[GGA-PBEsol] rhombohedral Pb2CdHg2Ni (space group R-3m, No. 166), (11-20) face, t_film = 9.3 Å: average DOS within approximately ±0.2 eV of the Fermi level = 0.529 states/eV per atom
[GGA-PBEsol] orthorhombic Ga2In2P3As (space group Pmm2, No. 25), neutral As vacancy, 32-atom simulation cell, with respect to the elemental phases: defect formation enthalpy ΔHf = 2.4 eV
[vdW-DF] hexagonal V3S4 (space group P63/m, No. 176), (0001) face, t_film = 6.4 Å (remark: doubtful): work function Φ = 4.7 eV
[MACE-MPA-0+D3(BJ) (machine-learned potential)] Ga6As2Sb3P (space group Cm): atomic volume = 25 Å³ per atom
[GGA-PBEsol] FeSe, P substituting for Se in a sheet, 25% P (remark: doubtful): work function Φ = 4.6 eV
[GGA-PBE] orthorhombic Cu3PS4 (space group Pmn21, No. 31), neutral Cu vacancy (site 1 of 2), cell size N_atoms = 32 (remark: doubtful): net spin magnetic moment per cell = 0.004 Bohr magnetons, maximum site-projected spin moment = 0.000 Bohr magnetons
[r²SCAN] rhombohedral Sn3TiS8 (space group R-3m, No. 166), substitutional P impurity at the S site (next to 2 Sn and 1 Ti), on 1 of 16 sublattice sites: energy of substitution = 2.2 eV
[GGA-PBE] orthorhombic BaSi (space group Cmcm, No. 63), (001) face, t_film = 6.1 Å (remark: doubtful: it includes the strain energy of another functional's geometry): surface energy per unit area = 0.6 J/m²
[EAM (force field)] orthorhombic ReW2 (space group Fmmm, No. 69), (001) face, t_film = 19.8 Å: surface energy per unit area = 2.5 J/m²
[r²SCAN] NaCl-type SrSe, substitutional As impurity at the Se site, on 1 of 16 sublattice sites: lattice parameter along the a axis = 6.284 angstrom, mean distance between the dopant and its 6 nearest neighbours = 3.159 angstrom, atomic volume change ΔΩ/Ω0 = 0.271 %
[GGA-PBEsol] tetragonal AgSrSF (space group P4/nmm, No. 129), (100) face, t_film = 6.1 Å: electron affinity χ = 3.0 eV
[PET-OMat-S (machine-learned potential)] orthorhombic TiHfN (space group Cmmm, No. 65), (100) face, t_film = 3.5 Å: surface energy per unit area = 2.1 J/m²
[GGA-PBEsol] cubic SnTe2 (space group Pa-3, No. 205), (001) face, t_film = 7.5 Å: electron affinity χ = 3.8 eV
[revPBE] CuAlTe2 (space group I-42d), (110) surface, 6.5 Å film: calculated minimum direct band gap = 0.508 eV; vs measured: bulk CuAlTe2 (I-42d): band gap = 2.06 eV (approximate)
[GGA-PBE] cubic SnSi3Ge4 (space group P-43m, No. 215): atomic volume = 24 Å³ per atom
[GGA-PBEsol] perovskite ScLaO3, (100) face, t_film = 8.7 Å: surface energy per unit area = 1.2 J/m²
[PW91] trigonal AlGaInSb3 (space group P3m1, No. 156), (11-20) face, t_film = 8.9 Å: calculated bandgap = 0.7 eV
[GGA-PBEsol] Sn3SiO8 (space group P2): K0 = 209 GPa
[GGA-PBEsol] rhombohedral CdPbSSe (space group R3m, No. 160), (11-20) face, t_film = 8.3 Å: surface energy per unit area = 0.3 J/m²
[optB88-vdW] CsCl-type AlPd, (110) face, t_film = 6.5 Å: work function Φ = 4.6 eV
[HSE06@PBE] trigonal Pb3SSe2 (space group P-3m1, No. 164), (11-20) face, t_film = 8.7 Å: calculated minimum direct band gap = 1.856 eV
[GGA-PBEsol] InI, (001) surface slab, ≈12 Å thick, In → K substitution at the outermost In sites: ionization energy = 4.4 eV
[r²SCAN] Cu3InGa2S3Se3 (space group P31m): calculated bandgap = 0.0 eV
[revPBE] tetragonal ZrOS (space group P4/nmm, No. 129), (101) face, t_film = 9.3 Å: electron affinity χ = 3.7 eV
[GGA-PBE] hexagonal MoSeTe (space group P-6m2, No. 187), substitutional Cr impurity at the Mo site (next to 6 Se), on 1 of 8 sublattice sites (remark: doubtful: it includes the strain energy of another functional's geometry): energy of substitution = 0.9 eV
[MACE-MPA-0+D3(BJ) (machine-learned potential)] CaH2O2 (space group P-3m1), sheet, 3 layers: cleavage energy Ecl = 0.4 J/m²
[r²SCAN] B1 VC, substitutional P impurity at the C site, on 1 of 16 sublattice sites: average DOS within approximately ±0.4 eV of the Fermi level = 0.499 states/eV per atom
[GGA-PBEsol] orthorhombic MgSiN2 (space group Pna21, No. 33), substitutional Ag impurity at the Mg site, on 1 of 8 sublattice sites: lattice parameter along the a axis = 5.265 angstrom, unit cell dimension b = 6.529 angstrom, lattice parameter c = 5.016 angstrom, mean distance between the dopant and its 4 nearest neighbours = 2.234 angstrom, atomic volume change ΔΩ/Ω0 = 1.134 %
[PET-OMat-S (machine-learned potential)] orthorhombic Ti3Hf (space group Imm2, No. 44), (100) face, t_film = 7.5 Å: surface energy per unit area = 1.8 J/m²
[LDA] hexagonal NbNaSeS (space group P-6m2, No. 187): elastic tensor component C33 = 138.2 GPa, elastic tensor component C44 = 44.33 GPa, Poisson's ratio (Voigt–Reuss–Hill average) = 0.239, longitudinal sound velocity vl (polycrystalline) = 5.375 km s⁻¹, transverse sound velocity vt of the polycrystalline aggregate = 3.146 km s⁻¹, Debye temperature (elastic) = 395.9 K
[GGA-PBE] Si5C4Ge (space group Cm), neutral C vacancy (site 1 of 4), 30-atom cell: average displacement of first-nearest-neighbor atoms away from the defect site = -0.115 angstrom, displacement d_max of the most displaced host atom = 0.340 angstrom
[PET-OMat-S (machine-learned potential)] FeSb (space group P63/mmc), (11-20) surface, 6.0 Å film: surface energy per unit area = 1.1 J/m²